Simulation summary

When the reaction [C6H6N]* + Hf(OiPr)4 → OiPr* + [C6H6N]Hf(OiPr)3 (Hf(OiPr)4 = tetraisopropoxohafnium) at a full inhibitor layer of aniline (bound by aniline + OH* → C6H6N* + H2O; 4.2 per nm²) on a-HfO2 with a surface OH coverage of 6.7 per nm² (1.19 nm² slab cell, gas phase at 10 Pa) is calculated with transition-state theory on rev-vdW-DF2//r2SCAN+rVV10 (remark: not checked against measurements; crowded by its periodic images; from a constrained structure, not a true saddle; one patch of a glass that a learned potential made; the separated products may be too high; with estimated vibrations), the log₁₀ of the net reaction rate per surface site (s⁻¹) at 150 °C, side reactions ignored is -17.1, the log₁₀ of the net reaction rate per surface site (s⁻¹) at 250 °C, side reactions ignored is -14.9 and the log₁₀ of the net reaction rate per surface site (s⁻¹) at 350 °C, side reactions ignored is -13.3. When the reaction O-H* + Ru(EtCp)(dmpd) → O-Ru(dmpd)* + EtCpH (Ru(EtCp)(dmpd) = (2,4-dimethylpentadienyl)(ethylcyclopentadienyl)ruthenium) on amorphous MoO3 with 4.1 OH per nm² (a model of molybdenum's native oxide) (1.46 nm² cell, gas at 10 Pa) is calculated with transition-state theory on optB88-vdW//r2SCAN+rVV10 (remark: r2SCAN+rVV10 missed its lab check on sticking probabilities; a spin crossing wasn't calculated; an approximate top, which may be no true saddle; an electron probably moves on adsorption; its electronic state is in doubt; one patch of a glass that a learned potential made; the adsorbed molecule is an ion; the path was followed in a higher electronic state; with estimated vibrations), the log₁₀ of the net reaction rate per surface site (s⁻¹) at 150 °C, side reactions ignored is -5.2, the log₁₀ of the net reaction rate per surface site (s⁻¹) at 250 °C, side reactions ignored is -2.0, the log₁₀ of the net reaction rate per surface site (s⁻¹) at 350 °C, side reactions ignored is -0.1 and the log₁₀ of the net reaction rate per surface site (s⁻¹) at 450 °C, side reactions ignored is -0.1. We ran transition-state theory on rev-vdW-DF2//r2SCAN+rVV10 on the reaction [C4H9S]* + MoCl5 → Cl* + [C4H9S]MoCl4 at a full inhibitor layer of butanethiol (bound by BuSH → C4H9S* + ½ H2; 5.9 per nm²) on bare Cu(100) (1.01 nm² cell, gas at 10 Pa) (remark: not checked against measurements; a lower path may exist; an inhibitor lifts off the surface, over an unknown barrier; each molecule is taken to wait as the bound ion; from a constrained structure, not a true saddle; includes a rearrangement of the surface; other bonds change too; the adsorbed precursor is ionized, so this holds only at about one per cell; the top may be a constrained point on the way into the layer; with estimated vibrations) and found that its log₁₀ of the net reaction rate per surface site (s⁻¹) at 250 °C, side reactions ignored is -10.6, its log₁₀ of the net reaction rate per surface site (s⁻¹) at 400 °C, side reactions ignored is -8.4 and its log₁₀ of the net reaction rate per surface site (s⁻¹) at 550 °C, side reactions ignored is -7.0. When the reaction Cu(dmap)2 → C10H23CuN2O2* + H* (by C-H scission, with the H going to the surface's N; Cu(dmap)2 = bis(1-dimethylamino-2-propoxo)copper) on TiN(100) (clean surface) (1.78 nm² slab cell, gas phase at 10 Pa) is calculated with transition-state theory on rev-vdW-DF2//r2SCAN+rVV10 (remark: this method missed its lab check on sticking probabilities; the adsorbed molecule has a nearly broken bond; the product can fall back, so it assumes a further step that takes 1 s; with estimated vibrations), the log₁₀ of the net reaction rate per surface site (s⁻¹) at 150 °C, side reactions ignored is -15.5, the log₁₀ of the net reaction rate per surface site (s⁻¹) at 250 °C, side reactions ignored is -12.5, the log₁₀ of the net reaction rate per surface site (s⁻¹) at 350 °C, side reactions ignored is -10.5 and the log₁₀ of the net reaction rate per surface site (s⁻¹) at 450 °C, side reactions ignored is -9.0. We ran transition-state theory on rev-vdW-DF2//r2SCAN+rVV10 on the reaction Hf(NEtMe)4 → C12H31HfN4* + H* (by C-H scission, on the surface's metal atoms; Hf(NEtMe)4 = tetrakis(ethylmethylamido)hafnium) on clean c-TaN(100), distorted (1.54 nm² slab cell, gas phase at 10 Pa) (remark: this method missed its lab check on sticking probabilities; a structure isn't fully relaxed; its electronic state is in doubt; the ideal slab's distortion is peculiar to this cell; with estimated vibrations) and found that its log₁₀ of the net reaction rate per surface site (s⁻¹) at 150 °C, side reactions ignored is 1.6, its log₁₀ of the net reaction rate per surface site (s⁻¹) at 250 °C, side reactions ignored is 3.6, its log₁₀ of the net reaction rate per surface site (s⁻¹) at 350 °C, side reactions ignored is 4.0 and its log₁₀ of the net reaction rate per surface site (s⁻¹) at 450 °C, side reactions ignored is 4.0. We ran transition-state theory on rev-vdW-DF2//r2SCAN+rVV10 on the reaction Si3H8 → SiH(SiH3)2* + H* on bare Ge(100), with buckled dimers (p(2×2)) (1.28 nm² cell, gas at 10 Pa) (remark: this method missed its lab check on sticking probabilities; a lower path may exist) and found that its log₁₀ of the net reaction rate per surface site (s⁻¹) at 150 °C, side reactions ignored is 0.0, its log₁₀ of the net reaction rate per surface site (s⁻¹) at 250 °C, side reactions ignored is -0.2, its log₁₀ of the net reaction rate per surface site (s⁻¹) at 350 °C, side reactions ignored is -0.6 and its log₁₀ of the net reaction rate per surface site (s⁻¹) at 450 °C, side reactions ignored is -2.0. We ran transition-state theory on r2SCAN+rVV10 on the reaction [C4H10O3P]* + Mo(PhEt)2 → [C4H10O3P]Mo(PhEt)* + PhEt (Mo(PhEt)2 = bis(ethylbenzene)molybdenum) at a full inhibitor layer of butylphosphonic acid (bound by BuPO3H2 + OH* → PC4H10O3* + H2O; 5.4 per nm²), less one molecule per cell, on a-Al2O3 with a surface OH coverage of 7.2 per nm² (1.11 nm² slab cell, gas phase at 10 Pa) (remark: not checked against measurements; crowded by its periodic images; from a constrained structure, not a true saddle; one patch of a glass that a learned potential made; the products lie above the transition state; the reference layer relaxed to a lower form; the separated products may be too high; the slab has a lower form; with estimated vibrations) and found that its log₁₀ of the net reaction rate per surface site (s⁻¹) at 150 °C, side reactions ignored is -21.9, its log₁₀ of the net reaction rate per surface site (s⁻¹) at 250 °C, side reactions ignored is -18.1 and its log₁₀ of the net reaction rate per surface site (s⁻¹) at 350 °C, side reactions ignored is -15.5. We ran transition-state theory on optB88-vdW//r2SCAN+rVV10 on the reaction Hf(MeCp)2Me2 → Hf(MeCp)Me2* + MeCp* (Hf(MeCp)2Me2 = dimethylbis(methylcyclopentadienyl)hafnium) at a full inhibitor layer of acetic acid (bound by AcOH → C2H3O2* + ½ H2; 7.4 per nm²), less one molecule per cell, on bare tungsten(110) (1.48 nm² slab cell, gas phase at 10 Pa) (remark: not checked against measurements; a surface atom is drawn up, over an unknown barrier; from a constrained structure, not a true saddle; its electronic state is in doubt; the final products' energy is unknown; the inhibitors move aside, over an unknown barrier; with estimated vibrations) and found that its log₁₀ of the net reaction rate per surface site (s⁻¹) at 150 °C, side reactions ignored is -70.2, its log₁₀ of the net reaction rate per surface site (s⁻¹) at 250 °C, side reactions ignored is -57.4 and its log₁₀ of the net reaction rate per surface site (s⁻¹) at 350 °C, side reactions ignored is -48.7. We ran transition-state theory on rev-vdW-DF2//r2SCAN+rVV10 on the reaction Ru(acac)(CO)2* + H2 → RuH(CO)2* + Hacac on amorphous WO3 with 4.1 OH per nm² (a model of tungsten's native oxide), carrying the product of O-H* + Ru(acac)2(CO)2 → O-Ru(acac)(CO)2* + Hacac (1.46 nm² slab cell, gas phase at 10 Pa) (remark: not checked against measurements; a lower path may exist; one patch of a glass that a learned potential made; the precursor's own reaction is doubtful) and found that its log₁₀ of the net reaction rate per surface site (s⁻¹) at 150 °C, side reactions ignored is -15.0, its log₁₀ of the net reaction rate per surface site (s⁻¹) at 250 °C, side reactions ignored is -11.7, its log₁₀ of the net reaction rate per surface site (s⁻¹) at 350 °C, side reactions ignored is -9.5 and its log₁₀ of the net reaction rate per surface site (s⁻¹) at 450 °C, side reactions ignored is -7.9. We ran transition-state theory on rev-vdW-DF2//r2SCAN+rVV10 on the reaction O-[C3H9Si]* + Ta(NtBu)(NMe2)3 → O-Ta(NtBu)(NMe2)2* + [C3H9Si]NMe2 (Ta(NtBu)(NMe2)3 = (tert-butylimido)tris(dimethylamido)tantalum) at a full inhibitor layer of (dimethylamino)trimethylsilane (bound by SiMe3(NMe2) + H* → SiC3H9* + C2H7N; 2.8 per nm²) on amorphous SiO2 with 4.1 OH per nm² (1.45 nm² cell, gas at 10 Pa) (remark: not checked against measurements; from a constrained structure, not a true saddle; one patch of a glass that a learned potential made; the slab has a lower form; with estimated vibrations) and found that its log₁₀ of the net reaction rate per surface site (s⁻¹) at 150 °C, side reactions ignored is -30.6, its log₁₀ of the net reaction rate per surface site (s⁻¹) at 250 °C, side reactions ignored is -25.6 and its log₁₀ of the net reaction rate per surface site (s⁻¹) at 350 °C, side reactions ignored is -22.1. When the reaction [C4H9O3Si]H* + RuO4 → [C4H9O3Si]RuO3(OH)* at a full inhibitor layer of butyltrihydroxysilane (bound by Si(nBu)(OH)3 → SiC4H11O3* + ½ H2; 5.1 per nm²), less one molecule per cell, on bare ruthenium(0001) (1.57 nm² slab cell, gas phase at 10 Pa) is calculated with transition-state theory on optB88-vdW//r2SCAN+rVV10 (remark: not checked against measurements; from a constrained structure, not a true saddle; other bonds change too; the adsorbed precursor is ionized, so this holds only at about one per cell; the reference layer relaxed to a lower form; the top may be a constrained point on the way into the layer; with estimated vibrations), the log₁₀ of the net reaction rate per surface site (s⁻¹) at 150 °C, side reactions ignored is 4.3, the log₁₀ of the net reaction rate per surface site (s⁻¹) at 250 °C, side reactions ignored is 4.3 and the log₁₀ of the net reaction rate per surface site (s⁻¹) at 350 °C, side reactions ignored is 4.2. When the reaction HfCl4 → HfCl3* + Cl* at a full inhibitor layer of (dimethylamino)trimethylsilane (bound by SiMe3(NMe2) → SiC5H14N* + H*; 2.7 per nm²) on bare CoSi2(111) with the surface stacking sequence Si/Co/Si (1.10 nm² slab cell, gas phase at 10 Pa) is calculated with transition-state theory on r2SCAN+rVV10 (remark: not checked against measurements; a surface atom is drawn up, over an unknown barrier; from a constrained structure, not a true saddle; the product can fall back, so it assumes a further step that takes 1 s; the top may be a constrained point on the way into the layer; with estimated vibrations), the log₁₀ of the net reaction rate per surface site (s⁻¹) at 150 °C, side reactions ignored is -15.2, the log₁₀ of the net reaction rate per surface site (s⁻¹) at 250 °C, side reactions ignored is -13.0 and the log₁₀ of the net reaction rate per surface site (s⁻¹) at 350 °C, side reactions ignored is -12.9. We ran transition-state theory on HSE06-D3(BJ)//r2SCAN+rVV10 on the reaction Ru(dmbd)(CO)3 → Ru(dmbd)(CO)2* + CO (Ru(dmbd)(CO)3 = tricarbonyl(2,3-dimethylbutadiene)ruthenium) on hydroxylated rutile SnO2(110), with 4.7 terminal OH and 4.7 bridging OH per nm² (1.29 nm² slab cell, gas phase at 10 Pa) (remark: r2SCAN+rVV10 missed its lab check on sticking probabilities; sensitive to the slab's thickness) and found that its log₁₀ of the net reaction rate per surface site (s⁻¹) at 150 °C, side reactions ignored is -12.2, its log₁₀ of the net reaction rate per surface site (s⁻¹) at 250 °C, side reactions ignored is -10.0, its log₁₀ of the net reaction rate per surface site (s⁻¹) at 350 °C, side reactions ignored is -8.5 and its log₁₀ of the net reaction rate per surface site (s⁻¹) at 450 °C, side reactions ignored is -7.4. We ran transition-state theory on HSE06-D3(BJ)//r2SCAN+rVV10 on the reaction [C5H7O2]* + Zr(NMe2)4 → NMe2* + [C5H7O2]Zr(NMe2)3* (Zr(NMe2)4 = tetrakis(dimethylamido)zirconium) at a full inhibitor layer of acetylacetone (enol) (bound by Hacac + OH* → C5H7O2* + H2O; 3.0 per nm²) on hydroxylated monoclinic ZrO2 (-111) surface with a bridging OH density of 4.5 nm⁻² (1.33 nm² slab cell, gas phase at 10 Pa) (remark: not checked against measurements; a higher saddle may lie on the way; an unconfirmed saddle; other bonds change too; the product can fall back, so it assumes a further step that takes 1 s; with estimated vibrations) and found that its log₁₀ of the net reaction rate per surface site (s⁻¹) at 150 °C, side reactions ignored is -42.9, its log₁₀ of the net reaction rate per surface site (s⁻¹) at 250 °C, side reactions ignored is -38.7 and its log₁₀ of the net reaction rate per surface site (s⁻¹) at 350 °C, side reactions ignored is -35.9. When the reaction RuCpEt(CO)2 → Ru(C5H5)(CO)2* + Et* (RuCpEt(CO)2 = dicarbonyl(cyclopentadienyl)(ethyl)ruthenium) on disordered RuO2 on Ru(0001) with an OH density of 3.8 nm⁻² (ruthenium native-oxide model) (1.57 nm² slab cell, gas phase at 10 Pa) is calculated with transition-state theory on r2SCAN+rVV10 (remark: this method missed its lab check on sticking probabilities; one patch of a glass that a learned potential made; the product can fall back, so it assumes a further step that takes 1 s; with estimated vibrations), the log₁₀ of the net reaction rate per surface site (s⁻¹) at 150 °C, side reactions ignored is -9.0, the log₁₀ of the net reaction rate per surface site (s⁻¹) at 250 °C, side reactions ignored is -10.1, the log₁₀ of the net reaction rate per surface site (s⁻¹) at 350 °C, side reactions ignored is -10.8 and the log₁₀ of the net reaction rate per surface site (s⁻¹) at 450 °C, side reactions ignored is -11.3.